Calculated properties

With PBEsol, we obtain for HfMoSi (Pnma) an electronic density of states near the Fermi level (within about 0.4 eV) of 0.454 states/eV per atom. With PBEsol, we obtain for monoclinic Sr2PbSnO6 (P21/c) (remark: without LO-TO splitting) a highest-frequency Γ mode without LO–TO splitting of 639 cm^-1. Calculations on a neutral zirconium-on-titanium antisite defect (ZrTi) (site 3 of 5) in monoclinic ordered Zr0.25Ti0.75Si0.875Ge0.125 (Cm) (32-atom cell) with HSE06 yield an electronic density of states near the Fermi level (within about 0.4 eV) of 0.259 states/eV per atom. With rev-vdW-DF2, we obtain for the (010) surface of Sc3TeSe (P21/m) (7.8 Å film) (remark: doubtful: it includes the strain energy of another functional's geometry) a specific surface energy of 1.15 J/m².